DFT results

Ge(100)-(2×1), with one OH and one H on each dimer, and every OH on the same side of the row, band of the Ge-O stretch of OH bonded to Ge (3 modes per cell) at the reacting site before the step O-H* + SiMe3(NMe2) → O-SiMe3* + HNMe2, 1.3 nm² cell / PBEsol / avg. bond length (stretching bonds): 1.807 angstrom
gaseous GeMe2F, name: fluorodimethylgermanium / r²SCAN-D4//ωB97X-D3(BJ) (remark: not checked against measurements) / vertical ionization energy: 8.19 eV / adiabatic ionisation potential (AIP): 7.10 eV / vertical electron affinity EA_v: 0.91 eV / adiabatic electron affinity: 1.64 eV / anion vertical electron detachment energy (VEDE): 2.12 eV
CH3CH2CH2CH3/Pt(111) / rev-vdW-DF2 (remark: this method missed its lab check on binding energies) / ΔG_ads (harmonic approximation, 200 °C, 10 Pa): 0.55 eV / ΔG_ads (harmonic approximation, 300 °C, 10 Pa): 0.78 eV / ΔG_ads (harmonic approximation, 400 °C, 10 Pa): 1.01 eV
clean molybdenum (110) surface, reaction GaMe3 → C3H8Ga* + H* (by C-H scission; GaMe3 = trimethylgallium), 1.12 nm² cell / r²SCAN+rVV10 (remark: not checked against measurements) / reaction energy from the separated reactants to the adsorbed products: -2.44 eV